Calculated properties

When CdZn5SSe5 in P3m1 (-0.8% uniaxial strain along [11-20]) is calculated with Stillinger-Weber (force field), the mean atomic volume is 23.0 Å^3/atom. We ran DFT-PBEsol on the potassium nickel oxide K₃NiO₂ in P4₂/mnm, tetragonal (remark: doubtful: the average over energy may be far from the value at the Fermi level itself, and can even change the other way) and found that its density of electronic states g(E) within roughly 0.4 eV on either side of the Fermi level is 0.471 states/eV per atom.